Compound & Symmetry & System & Method & Result \\
\hline
CaSe2O5 & Pbca & (011) surface, ending in half a plane of O over half a plane of O and Se & r2SCAN & vertical relaxation of surface oxygen (negative towards the centre of the slab) 0.14 Å \\
AuGa2 & Fm-3m & (110) surface, ending in AuGa2 over AuGa2 & r2SCAN & vertical relaxation of surface gold (negative towards the centre of the slab) -0.02 Å; vertical relaxation of surface gallium (negative towards the centre of the slab) 0.12 Å \\
(01-12)-oriented OsCa3LiO6 surface & R-3c & outermost layer a half layer of LiCa, subsurface O & r2SCAN & vertical relaxation of surface lithium (negative towards the centre of the slab) -0.15 Å; vertical relaxation of surface calcium (negative towards the centre of the slab) -0.29 Å \\
(01-12)-oriented Ti5In2N3 surface & R-3m & outermost layer In, subsurface Ti, Ti, N and TiN & r2SCAN & vertical relaxation of surface indium (negative towards the centre of the slab) 0.09 Å \\
(011)-oriented Ag2CaF6 surface & P-1 & outermost layer F, subsurface 2 F & r2SCAN+rVV10 & vertical relaxation of surface fluorine (negative towards the centre of the slab) -0.07 Å \\
K2MnP2S6 & P21/c & (001) surface, ending in 2 S over P & r2SCAN+rVV10 & vertical relaxation of surface sulfur (negative towards the centre of the slab) -0.10 Å \\
(001)-oriented AgTbAs2 surface & Pnma & outermost layer TbAgAs, subsurface As & r2SCAN & vertical relaxation of surface terbium (negative towards the centre of the slab) -0.49 Å; vertical relaxation of surface arsenic (negative towards the centre of the slab) 0.11 Å; vertical relaxation of surface silver (negative towards the centre of the slab) -0.11 Å \\
(010)-oriented TaBi3O7 surface & C222_1 & outermost layer O (out of 4 O), subsurface 2 Bi, 3 O (out of 4 O) and 2 O & r2SCAN & vertical relaxation of surface oxygen (negative towards the centre of the slab) -0.50 Å \\
(010)-oriented brannerite-type manganese metavanadate surface & C2/m & outermost layer MnV2O6, subsurface MnV2O6 & r2SCAN+U & vertical relaxation of surface manganese (negative towards the centre of the slab) -0.17 Å; vertical relaxation of surface vanadium (negative towards the centre of the slab) -0.15 Å \\
(101)-oriented FeCaO2 surface & P-42_1m & outermost layer O, subsurface Fe & r2SCAN+U & vertical relaxation of surface oxygen (negative towards the centre of the slab) -0.29 Å \\
bismuth fluoride (BiF3) & Pnma & (010) slab, outermost layer F, subsurface BiF & r2SCAN & vertical relaxation of surface fluorine (negative towards the centre of the slab) -0.04 Å \\
SrCo2As2 & I4/mmm & (001) surface, ending in half a plane of Sr over As & r2SCAN & vertical relaxation of surface strontium (negative towards the centre of the slab) -0.42 Å \\
(100)-oriented V3BiSr2O11 surface & P-1 & outermost layer O, subsurface O & r2SCAN & vertical relaxation of surface oxygen (negative towards the centre of the slab) -0.13 Å \\
nickel(II) tungstate (NiWO4) & P2/c & (110) slab, outermost layer O, subsurface O & r2SCAN+U & vertical relaxation of surface oxygen (negative towards the centre of the slab) 0.11 Å \\
(100)-oriented OsK2COBr5 surface & Pnma & outermost layer O, subsurface Br, C and OsBr2 & r2SCAN+rVV10 & vertical relaxation of surface oxygen (negative towards the centre of the slab) 0.36 Å \\
(001)-oriented RhZnF5 surface & C2/c & outermost layer a half layer of Rh, subsurface F & r2SCAN & vertical relaxation of surface rhodium (negative towards the centre of the slab) -0.94 Å \\
(211)-oriented Ga2Ni6Y3 surface & Im-3m & outermost layer a half layer of Ga, subsurface Y & r2SCAN & vertical relaxation of surface gallium (negative towards the centre of the slab) -0.15 Å \\
(10-2)-oriented MoSmO4F surface & P2_1/c & outermost layer O, subsurface F and 2 O & r2SCAN & vertical relaxation of surface oxygen (negative towards the centre of the slab) -0.52 Å \\
khatyrkite (copper dialuminide) & - & (100) slab, outermost layer a half layer of Cu, subsurface Al & r2SCAN & vertical relaxation of surface copper (negative towards the centre of the slab) -0.34 Å \\
(10-14)-oriented ilmenite-type manganese metastannate surface & - & outermost layer O, subsurface 2 O & r2SCAN+U & vertical relaxation of surface oxygen (negative towards the centre of the slab) -0.04 Å \\
(010)-oriented Ti5Si4 surface & Pnma & outermost layer Si, subsurface Ti & r2SCAN & vertical relaxation of surface silicon (negative towards the centre of the slab) -0.05 Å \\
(0001)-oriented BiSb2Te3 surface & P-3m1 & outermost layer Te, subsurface Bi & r2SCAN+rVV10 & vertical relaxation of surface tellurium (negative towards the centre of the slab) 0.00 Å \\
K2Fe(SO4)F3 & Pbcn & (110) surface, ending in half a plane of O over K & r2SCAN+U & vertical relaxation of surface oxygen (negative towards the centre of the slab) 0.05 Å \\
(101)-oriented C8H8DyNO9 surface & P-1 & outermost layer O, subsurface O and H & r2SCAN+rVV10 & vertical relaxation of surface oxygen (negative towards the centre of the slab) 0.05 Å \\
(010)-oriented Pd5Ba2Ge4 surface & Cmce & outermost layer Pd, subsurface Ba & r2SCAN & vertical relaxation of surface palladium (negative towards the centre of the slab) -0.22 Å \\
gallium orthoarsenate (GaAsO4) & C222_1 & (110) slab, outermost layer GaO, subsurface O & r2SCAN & vertical relaxation of surface gallium (negative towards the centre of the slab) -1.53 Å; vertical relaxation of surface oxygen (negative towards the centre of the slab) -1.18 Å \\
(111)-oriented TaLaBa2O6 surface & P2_1/c & outermost layer 2 O, subsurface 2 O and O & r2SCAN & vertical relaxation of surface oxygen (negative towards the centre of the slab) -0.45 Å \\
Pt2CuIn & P4/mmm & (001) surface, ending in half a plane of CuIn over 2 Pt & r2SCAN & vertical relaxation of surface copper (negative towards the centre of the slab) -0.47 Å; vertical relaxation of surface indium (negative towards the centre of the slab) -0.10 Å \\
(11-20)-oriented hexagonal cuprous ferrite surface & - & outermost layer CuFeO2, subsurface CuFeO2 & r2SCAN+U & vertical relaxation of surface copper (negative towards the centre of the slab) -0.15 Å; vertical relaxation of surface iron (negative towards the centre of the slab) -0.19 Å; vertical relaxation of surface oxygen (negative towards the centre of the slab) -0.02 Å \\
(001)-oriented La2N2Se surface & C2/c & outermost layer N, subsurface La & r2SCAN & vertical relaxation of surface nitrogen (negative towards the centre of the slab) -0.52 Å \\
(10-14)-oriented MgTi2P3O12 surface & R-3c & outermost layer O, subsurface TiO & r2SCAN & vertical relaxation of surface oxygen (negative towards the centre of the slab) -0.17 Å \\
(112)-oriented CuZrSiP surface & P4/nmm & outermost layer P, subsurface Zr & r2SCAN & vertical relaxation of surface phosphorus (negative towards the centre of the slab) 0.05 Å \\